Computed values

In-doped wurtzite Al0.75Sc0.25N with In on 8.33% of cation sites, zero external stress, random alloy modelled by one Al32Sc12In4N48 SQS
functional: r2SCAN+rVV10
mean Born effective charge of N (perpendicular to c): -2.72 e
mean Born effective charge of N (along c): -2.87 e

Ga-doped wurtzite Al0.67Sc0.33N with Ga on 16.7% of cation sites, (0001) growth plane, -2% biaxial strain, disorder represented by a single quasi-random Al24Sc16Ga8N48 supercell
functional: r2SCAN+rVV10
mean Born effective charge of N (perpendicular to c): -2.77 e
mean Born effective charge of N (along c): -2.89 e

wurtzite-structure AlN containing 33.3 at.% calcium and 16.7 at.% tantalum relative to total cations, zero external stress, random alloy modelled by one Al24Ca16Ta8N48 SQS
functional: r2SCAN+rVV10
mean Born effective charge of N (perpendicular to c): -2.73 e
mean Born effective charge of N (along c): -2.82 e

wurtzite Al0.75Sc0.25N with Hf on 6.25% of the cation sites and compensating vacancies on 2.08% of the cation sites, (0001) film at -3% biaxial strain, one quasi-random Al32Sc12Hf3N48 cell
functional: r2SCAN+rVV10
mean Born effective charge of N (perpendicular to c): -2.74 e
mean Born effective charge of N (along c): -2.91 e

wurtzite-structure AlN containing 8.33 at.% zinc and 8.33 at.% tin relative to total cations, zero external stress, random alloy modelled by one Al40Zn4Sn4N48 SQS
functional: r2SCAN+rVV10
mean Born effective charge of N (perpendicular to c): -2.55 e
mean Born effective charge of N (along c): -2.71 e

wurtzite AlN with Mg on 25% of the cation sites and Ta on 12.5% of the cation sites, (0001) film at -2% biaxial strain, one quasi-random Al30Mg12Ta6N48 cell
functional: r2SCAN+rVV10
mean Born effective charge of N (perpendicular to c): -2.57 e
mean Born effective charge of N (along c): -2.74 e

wurtzite-structure GaN containing 12.5 at.% zinc and 12.5 at.% tin relative to total cations, zero external stress, random alloy modelled by one Ga36Zn6Sn6N48 SQS
functional: r2SCAN+rVV10
mean Born effective charge of N (perpendicular to c): -2.66 e
mean Born effective charge of N (along c): -2.80 e

wurtzite-structure AlN containing 16.7 at.% calcium and 16.7 at.% hafnium relative to total cations, (0001) growth plane, -2% biaxial strain, disorder represented by a single quasi-random Al32Ca8Hf8N48 supercell
functional: r2SCAN+rVV10
mean Born effective charge of N (perpendicular to c): -2.70 e
mean Born effective charge of N (along c): -2.80 e

wurtzite GaN with Zn on 12.5% of the cation sites and W on 4.17% of the cation sites, stress-free, one quasi-random Ga40Zn6W2N48 cell
functional: r2SCAN+rVV10
mean Born effective charge of N (perpendicular to c): -2.63 e
mean Born effective charge of N (along c): -2.79 e

wurtzite AlN with In on 4.17% of the cation sites and Y on 4.17% of the cation sites, stress-free, one quasi-random Al44In2Y2N48 cell
functional: r2SCAN+rVV10
mean Born effective charge of N (perpendicular to c): -2.58 e
mean Born effective charge of N (along c): -2.73 e

wurtzite-structure AlN containing 16.7 at.% magnesium and 16.7 at.% zirconium relative to total cations, zero external stress, random alloy modelled by one Al32Mg8Zr8N48 SQS
functional: r2SCAN+rVV10
mean Born effective charge of N (perpendicular to c): -2.69 e
mean Born effective charge of N (along c): -2.87 e

wurtzite-structure AlN containing 16.7 at.% beryllium and 16.7 at.% silicon relative to total cations, zero external stress, random alloy modelled by one Al32Be8Si8N48 SQS
functional: r2SCAN+rVV10
mean Born effective charge of N (perpendicular to c): -2.52 e
mean Born effective charge of N (along c): -2.66 e

wurtzite-structure GaN containing 33.3 at.% zinc and 16.7 at.% niobium relative to total cations, zero external stress, random alloy modelled by one Ga24Zn16Nb8N48 SQS
functional: r2SCAN+rVV10
mean Born effective charge of N (perpendicular to c): -2.74 e
mean Born effective charge of N (along c): -2.94 e

wurtzite-structure AlN containing 4.17 at.% zinc and 2.08 at.% vanadium relative to total cations, zero external stress, random alloy modelled by one Al45Zn2VN48 SQS
functional: r2SCAN+rVV10
mean Born effective charge of N (perpendicular to c): -2.54 e
mean Born effective charge of N (along c): -2.71 e

wurtzite AlN with Mg on 16.7% of the cation sites and Si on 16.7% of the cation sites, (0001) film at +3% biaxial strain, one quasi-random Al32Mg8Si8N48 cell
functional: r2SCAN+rVV10
mean Born effective charge of N (perpendicular to c): -2.53 e
mean Born effective charge of N (along c): -2.69 e

wurtzite-structure GaN containing 4.17 at.% zinc and 4.17 at.% tin relative to total cations, zero external stress, random alloy modelled by one Ga44Zn2Sn2N48 SQS
functional: r2SCAN+rVV10
mean Born effective charge of N (perpendicular to c): -2.64 e
mean Born effective charge of N (along c): -2.78 e

wurtzite-structure AlN containing 8.33 at.% zinc and 8.33 at.% titanium relative to total cations, (0001) growth plane, 0% biaxial strain, disorder represented by a single quasi-random Al40Zn4Ti4N48 supercell
functional: r2SCAN+rVV10
mean Born effective charge of N (perpendicular to c): -2.59 e
mean Born effective charge of N (along c): -2.80 e